Computed values

trigonal Nb7LaO19 (P321) | r²SCANh, of the electrons alone, at long wavelengths | optical birefringence 0.038 | refractive index 2.327
chalcopyrite GaAlAs2 (I-42d) | HSEsol, of the electrons alone, at long wavelengths | optical birefringence 0.002 | refractive index 3.064
monoclinic Ti12La2Ba9O36 (Cm) | r²SCAN, of the electrons alone, at long wavelengths | optical birefringence 0.082 | refractive index 2.333
tetragonal Zn3CdSi4As8 (P-4) | r²SCANh, of the electrons alone, at long wavelengths | optical birefringence 0.015 | refractive index 3.214
Mg2Ga2(CN2)5 (P1) | r²SCANh, of the electrons alone, at long wavelengths | optical birefringence 0.433 | refractive index 1.776
orthorhombic MnNaF3 (Pnma) | HSE06, on the structure from r²SCAN+U, of the electrons alone, at long wavelengths | optical birefringence 0.002 | refractive index 1.453 [measured: refractive index = 1.425 (distorted perovskite, at 589 nm)]
chalcopyrite MgSiN2 | r²SCAN, of the electrons alone, at long wavelengths | optical birefringence 0.065 | refractive index 2.038
orthorhombic AgSi2As3 (Cmc2_1) | HSEsol, of the electrons alone, at long wavelengths | optical birefringence 0.200 | refractive index 3.540
trigonal WLa2O6 (P31c) | r²SCANh, of the electrons alone, at long wavelengths | optical birefringence 0.136 | refractive index 2.178
orthorhombic Sb2SiO5 (Cmc2_1) | r²SCANh, of the electrons alone, at long wavelengths | optical birefringence 0.127 | refractive index 2.011
trigonal ZnZrPN (P3m1) | r²SCANh, of the electrons alone, at long wavelengths | optical birefringence 0.780 | refractive index 3.515
SrAl4O7 (C2/c) | r²SCAN, of the electrons alone, at long wavelengths | optical birefringence 0.034 | refractive index 1.630 [measured: refractive index = 1.623 (at 589 nm, middle principal value)]